Calculated properties

[LDA] Zn3Pt2Pd2Mn (Pmmm): density of states within about 0.4 eV of the Fermi level = 0.305 states/eV per atom, spin polarisation near the Fermi level = -15.48 %, largest spin moment on one atom = 3.751 μB
[r²SCAN] BaH4O2Br2 (C2/c), neutral vacant H site (site 2 of 2), supercell size: 36 atoms: net spin moment of the cell = 1 μB, largest spin moment on one atom = 0.300 μB
[MACE-MPA-0 (machine-learned potential)] AgAu2Y3Mg3 (P-62m): bulk modulus = 63 GPa
[optPBE-vdW] Co3MnSe4 (P-43m), Mn-site Fe, substitution level 1/4 (remark: doubtful): net spin moment of the cell = 6.765 μB